DFT results

At the r2SCAN level, orthorhombic Ta<sub>3</sub>O<sub>2</sub> in #39 shows a magnetic moment of 0.0 μB/atom.
At the r2SCAN level, Pr2CoAl4Si2 in I4/mmm (remark: 4f moments left out) shows a magnetic moment of 0.0 μB/atom.
According to r2SCAN, orthorhombic Cu<sub>3</sub>GeO<sub>4</sub> in #31 (remark: the magnetic order is undecided) has a magnetic moment of 0.1 μB/atom.
According to HSE06, orthorhombic Nb<sub>3</sub>N<sub>2</sub> in #71 has a magnetic moment of 0.0 μB/atom.
According to optB86b-vdW, melonite (NiTe<sub>2</sub>) has a magnetic moment of 0.0 μB/atom.
At the HSEsol level, orthorhombic CdSiN<sub>2</sub> in #33 shows a magnetic moment of 0.0 μB/atom.
At the r2SCAN level, rhombohedral Gd<sub>2</sub>LuNi<sub>9</sub> in #166 shows a magnetic moment of 1.0 μB/atom.
At the r2SCAN level, tetragonal Pd<sub>8</sub>Al in #139 shows a magnetic moment of 0.0 μB/atom.
According to r2SCAN+rVV10, tetragonal ThMo<sub>2</sub>Ge<sub>2</sub>C in #127 has a magnetic moment of 0.0 μB/atom.
According to HSE06, tetragonal BaCu<sub>2</sub>O<sub>2</sub> in #141 has a magnetic moment of 0.0 μB/atom.
At the r2SCAN+rVV10 level, orthorhombic KZnScTe<sub>3</sub> in #63 shows a magnetic moment of 0.0 μB/atom.
According to PBEsol, Ga8Sn in I4/mmm has a magnetic moment of 0.0 μB/atom.
At the r2SCAN level, BaCu2Ga3 in Cmcm shows a magnetic moment of 0.0 μB/atom.
At the r2SCAN level, tetragonal U<sub>2</sub>RuC<sub>2</sub> in #139 shows a magnetic moment of 0.0 μB/atom.
At the HSE06 level, monoclinic CaV<sub>3</sub>O<sub>8</sub> in #12 (remark: the magnetic order is undecided) shows a magnetic moment of 0.1 μB/atom.
According to r2SCAN, cubic Cd<sub>2</sub>Ir<sub>2</sub>O<sub>7</sub> in #227 (remark: the magnetic order is undecided) has a magnetic moment of 0.1 μB/atom.